Calculated properties

DFT-r2SCAN predicts that an O atom (bonded to 2 In and 1 Ga; 2.73 Å from the defect) at interstitial H (charge -1; as H on metal; nearest metals Ga at 1.6 Å, In at 2.1 Å, Ga at 2.9 Å, Ga at 3.3 Å and Ga at 3.7 Å) in In-Ga-Zn oxide (amorphous, 2:1:1 metal atomic ratio) (remark: such values missed their lab check; a learned potential made the glass; usually not the lowest form at this charge; includes a lasting rearrangement of the glass) has an electric quadrupole coupling constant C_Q of the O-17 nucleus of 5.27 MHz and a η (EFG) of 0.47.
HSE06-D3(BJ)//r²SCAN+rVV10 gives the reaction SiH3* → SiH2* + H* (decomposition of an adsorbed fragment; the group's H moves to a surface Si atom that is three or more bonds from its site, and its Si atom bonds to a surface Si atom that is two bonds from its site) at the two atoms of one dimer (Si-SiH3 and Si-H) on otherwise clean Si(001)-2×1 with its in-plane lattice constant strained by −3.0% (periodic surface cell, 2.22 nm²) (remark: r2SCAN+rVV10 missed its lab check on barriers; a state with two lone dangling bonds may have a lower, spin-polarized form) an activation energy of 1.14 eV and a barrier for the reverse reaction of 1.70 eV.
DFT-PBEsol gives the hcp Ru(0001) / I4/mmm Pt2Si(112) junction (bottom layer first, 15 lower to 4 upper surface cells, strain at most 1.9%, close-packed rows parallel) (remark: the same calculation in r2SCAN missed its lab check; an idealized interface) an adhesion work of Pt2Si atop Ru of 3.68 J m⁻².
rev-vdW-DF2 gives the SeMoS/SMoSe bilayer of Janus MoSSe in the AbA BcB configuration (stacking written from the bottom layer up, anion sites capitalized, field D/ε0 applied normal to the layers, positive toward the top, no relaxation in the field, top vacuum referenced to bottom vacuum after subtracting the applied potential ramp) (remark: not checked against measurements) an electrostatic potential jump at a displacement field of -2 V/nm of -2261.9 mV, an electrostatic potential jump at a displacement field of -1 V/nm of -1168.5 mV, an electrostatic potential jump at a displacement field of -0.4 V/nm of -513.0 mV, an electrostatic potential jump at a displacement field of 0 V/nm of -75.6 mV, an electrostatic potential jump at a displacement field of 0.4 V/nm of 361.7 mV and an electrostatic potential jump at a displacement field of 1 V/nm of 1017.2 mV.
ωB97M-V without VV10//ωB97X-D3(BJ) predicts that gaseous MoMe (name: methylmolybdenum) (remark: not checked against measurements) has a mean static electronic polarizability ⟨α⟩ of 12.1 Å^3.
ωB97M-V//ωB97X-D3(BJ) predicts that the gas-phase dissociative ionization e⁻ + MoMeCl4 → MoCl4 + CH3⁺ + 2 e⁻ (remark: not checked against measurements) has a thermodynamic threshold energy at 0 K of 10.65 eV.
optB88-vdW//rev-vdW-DF2 predicts that the MoSi2(10-11) surface reaction MoOBr4* → MoOBr3* + Br* (hexagonal crystal structure, Si-terminated slab) (remark: the same calculation in rev-vdW-DF2 missed its lab check; the surface itself rearranges) has a forward barrier Ea,fwd, referenced to the adsorbed reactant of 0.07 eV and a transition-state energy relative to the gas-phase reactant of -3.39 eV.
r²SCAN-D4//ωB97X-D3(BJ) predicts that gaseous GeBr (name: bromogermylidyne radical) (remark: not checked against measurements) has a vertical IE of 7.49 eV, an adiabatic ionization energy of 7.40 eV, an EA_v of 1.32 eV, an EA (adiabatic) of 1.47 eV and a VDE of the anion of 1.61 eV.
DFT-r2SCAN gives slip by 1/3[2-1-10] on (01-11) in MoP in P-6m2 (remark: not checked against measurements) an unstable stacking fault energy γ_usf with relaxation only normal to the slip plane of 2086 mJ/m², a normalised shear displacement at the peak of the γ-line, out-of-plane relaxation only of 0.5 and a theoretical shear strength from the maximum slope of the γ-surface slip path, with relaxation only perpendicular to the slip plane of 22.80 GPa.
r²SCAN (VASP) gives Al-site vacancy at the (111)-plane antiphase boundary of Al3Sc in Pm-3m, cubic (fault vector 1/2[1-10]) a ΔV_rel at a site remote from the fault plane of -1.1 Å^3.
DFT-r2SCAN predicts that a Ga atom (bonded to 5 O; 3.12 Å from the defect) at interstitial H (charge -1; as a hydroxyl; nearest metals In at 2.6 Å, In at 2.7 Å, Ga at 2.8 Å, In at 2.8 Å and In at 3.0 Å) in amorphous InGaZnO4 (cooled at 270 K/ps) (remark: such values missed their lab check; a learned potential made the glass; metals trap two of the electrons, and in HSE06 such forms are almost never as stable as charge +1; includes a lasting rearrangement of the glass) has a ⁷¹Ga NMR quadrupolar coupling parameter C_Q of -17.1 MHz and a η (EFG) of 0.22.
PBE0-D3(BJ)/SMD//B3LYP-D4 gives aqueous-phase hydrolysis of the Si–O linkage in Si(CH3)2(OH)-OSiH3, a cluster mimicking a low-dielectric-constant organosilicate, with the assistance of H3PO4 (explicit solvation by 3 further H2O, 1 mol dm⁻³ etchant, by an associative mechanism) (remark: this method missed its lab check) a Gibbs free energy barrier at 25 °C (largest rise from the reactants or any preceding minimum) of 98.8 kJ/mol and a decadic logarithm of the Eyring–Polanyi rate per bond in s⁻¹ at 25 °C with etchant at 1 mol dm⁻³ of -4.5.